First-principles data

W<sub>2</sub>S<sub>3</sub>Se (P-3m1)
functional: PBE+D3(BJ)
energy difference ΔE with respect to the P3m1 ordered configuration: 1.145 meV atom⁻¹

HfTiNbN<sub>3</sub> (P-3m1), P-3m1-ordered, unlike-pair fraction 33%
functional: DFT (LDA)
remark: doubtful: it includes the strain energy of another functional's geometry
energy difference ΔE with respect to the P3m1 ordered configuration: -0.894 meV atom⁻¹

MgZnO<sub>2</sub> (Cm)
functional: PBE0
remark: doubtful: it includes the strain energy of another functional's geometry
energy difference ΔE with respect to the P3m1 ordered configuration: -0.581 meV atom⁻¹

CdZnO<sub>2</sub> (Pmn2<sub>1</sub>), Pm-ordered, unlike-pair fraction 50%
functional: PET-MAD-S 1.6+D3(BJ) (machine-learned potential)
energy difference ΔE with respect to the P3m1 ordered configuration: -39.58 meV atom⁻¹

Mo<sub>2</sub>SSe<sub>3</sub> (P-3m1), P-3m1-ordered, unlike-pair fraction 5%
functional: PET-OMat-S+D3(BJ) (machine-learned potential)
energy difference ΔE with respect to the P3m1 ordered configuration: 1.240 meV atom⁻¹

MoSSe (P-3m1)
functional: DFT (LDA)
remark: doubtful: it includes the strain energy of another functional's geometry
energy difference ΔE with respect to the P3m1 ordered configuration: 3.363 meV atom⁻¹

Mo<sub>2</sub>S<sub>3</sub>Se (P-3m1)
functional: DFT-r2SCAN
remark: doubtful: it includes the strain energy of another functional's geometry
energy difference ΔE with respect to the P3m1 ordered configuration: 0.702 meV atom⁻¹

Sn<sub>3</sub>S<sub>2</sub>Se<sub>4</sub> (P-3m1), P-3m1-ordered, unlike-pair fraction 17%
functional: PET-OMat-S+D3(BJ) (machine-learned potential)
energy difference ΔE with respect to the P3m1 ordered configuration: -2.338 meV atom⁻¹

W<sub>2</sub>SSe<sub>3</sub> (P-6m2), P-6m2-ordered, unlike-pair fraction 20%
functional: PET-OMAD-S+D3(BJ) (machine-learned potential)
energy difference ΔE with respect to the P3m1 ordered configuration: 0.312 meV atom⁻¹

HfVTiN<sub>3</sub> (P-3m1), P-3m1-ordered, unlike-pair fraction 33%
functional: DFT-PBE
remark: doubtful: it includes the strain energy of another functional's geometry
energy difference ΔE with respect to the P3m1 ordered configuration: 1.139 meV atom⁻¹

VTaNbC<sub>3</sub> (P-3m1), P-3m1-ordered, unlike-pair fraction 33%
functional: WC
remark: doubtful: it includes the strain energy of another functional's geometry
energy difference ΔE with respect to the P3m1 ordered configuration: -0.916 meV atom⁻¹

InGaP<sub>2</sub> (Cm)
functional: DFT-HSE06
remark: doubtful: it includes the strain energy of another functional's geometry
energy difference ΔE with respect to the P3m1 ordered configuration: -8.919 meV atom⁻¹

ScTiN<sub>2</sub> (R-3m)
functional: PET-OMat-S (machine-learned potential)
energy difference ΔE with respect to the P3m1 ordered configuration: -4.754 meV atom⁻¹

WTeMoO9 (P-3m1), P-3m1 order with 0% unlike pairs
functional: PET-OMat-S (machine-learned potential)
energy difference ΔE with respect to the P3m1 ordered configuration: -1.469 meV atom⁻¹

NbSSe (P-3m1)
functional: DFT (LDA)
remark: doubtful: it includes the strain energy of another functional's geometry
energy difference ΔE with respect to the P3m1 ordered configuration: 4.222 meV atom⁻¹

GaScN<sub>2</sub> (P-3m1)
functional: PET-OMAD-S (machine-learned potential)
energy difference ΔE with respect to the P3m1 ordered configuration: -1.420 meV atom⁻¹

Sn2SSe3 (P-3m1), P-3m1 order with 12% unlike pairs
functional: optB88-vdW
remark: doubtful: it includes the strain energy of another functional's geometry
energy difference ΔE with respect to the P3m1 ordered configuration: 0.240 meV atom⁻¹

Zr<sub>2</sub>SSe<sub>3</sub> (P-3m1), P-3m1-ordered, unlike-pair fraction 12%
functional: PBE+D3(BJ)
energy difference ΔE with respect to the P3m1 ordered configuration: 2.929 meV atom⁻¹

YScInN<sub>3</sub> (P-3m1), P-3m1-ordered, unlike-pair fraction 33%
functional: DFT-PBEsol
energy difference ΔE with respect to the P3m1 ordered configuration: 0.590 meV atom⁻¹
m<sub>h</sub>* (harmonic average over directions): 0.409 m0

HfZrNbN<sub>3</sub> (P-3m1), P-3m1-ordered, unlike-pair fraction 0%
functional: optB86b-vdW
remark: doubtful: it includes the strain energy of another functional's geometry
energy difference ΔE with respect to the P3m1 ordered configuration: 18.59 meV atom⁻¹

Pt3Se4Te2 (P-3m1), P-3m1 order with 33% unlike pairs
functional: SevenNet-0 (machine-learned potential)
remark: doubtful: it includes the strain energy of another functional's geometry
energy difference ΔE with respect to the P3m1 ordered configuration: 6.158 meV atom⁻¹

MgNiO<sub>2</sub> (R-3m)
functional: MACE-MPA-0 (machine-learned potential)
energy difference ΔE with respect to the P3m1 ordered configuration: -15.78 meV atom⁻¹

AlBP2 (Pmn21)
functional: PET-OMat-S (machine-learned potential)
energy difference ΔE with respect to the P3m1 ordered configuration: -73.11 meV atom⁻¹

TiTaNbC3 (P-3m1), P-3m1 order with 33% unlike pairs
functional: DFT-PBE
remark: doubtful: it includes the strain energy of another functional's geometry
energy difference ΔE with respect to the P3m1 ordered configuration: 0.048 meV atom⁻¹